Computed values

- amorphous InGaZnO4 of low density (5.24 g/cm³), H atom (neighbours Zn at 1.74 Å (which has 3 O), Zn at 1.76 Å (4 O); nearest O at 2.39 and 2.49 Å) with the most spin in its sphere at interstitial H (charge 0; as H on metal; nearest metals Zn at 1.7 Å, Zn at 1.8 Å, In at 3.0 Å, Zn at 3.1 Å and Ga at 3.5 Å): HSE06 on r2SCAN geometries (remark: a learned potential made the glass; the structure isn't a minimum in HSE06; this form is never the stable one in HSE06) one-third of the trace of the ¹H hyperfine tensor 853 MHz, ¹H hyperfine interaction along the principal axis of weakest coupling 851 MHz, principal value of A(¹H) with the second-largest magnitude 852 MHz, largest-magnitude principal value of the ¹H hyperfine tensor 856 MHz
- amorphous HfO2 sandwiched between Ti3AlC(001) electrodes, Al atom (bonded to 1 O at 1.85 Å and 7 Ti at 2.85 to 3.22 Å; in the electrode's outer plane) in a stack: r2SCAN ΔSCF (remark: atoms' shifts narrowly missed their lab check; one small model of the interface; the stack's own moments are left out) Al 2p core-level binding energy referenced to E_F and calibrated against one experimental peak 72.88 eV
- Si vacancy near the pseudomorphic Si0.5Ge0.5/Si(001) interface, 0.7 Å into the Si from interface 1, at a site bonded to 1 Ge + 3 Si: HSE06 (remark: one site in one model; one charge is only metastable; a nearby site is lower; a lower state of another sort isn't counted; this method missed its lab check) thermodynamic charge transition level ε(+1/0) referenced to the Si0.5Ge0.5 valence band maximum -0.31 eV, E_C − E_t (+1/0, Si0.5Ge0.5) 1.04 eV, energy of the +1/0 charge transition level above the valence-band maximum of silicon 0.21 eV, thermodynamic transition level (+1/0), energy below the conduction band minimum of Si 0.92 eV
- amorphous In-Ga oxide (In:Ga = 2:1), In atom (bonded to 6 O; 3.61 Å from the defect) at interstitial H (charge +1; as a hydroxyl; nearest metals In at 2.4 Å, In at 2.6 Å, In at 2.7 Å, In at 2.7 Å and Ga at 2.9 Å): LAK on r2SCAN geometries (remark: such values missed their lab check, which had only other elements; a learned potential made the glass) ¹¹⁵In quadrupolar coupling constant C_Q -162 MHz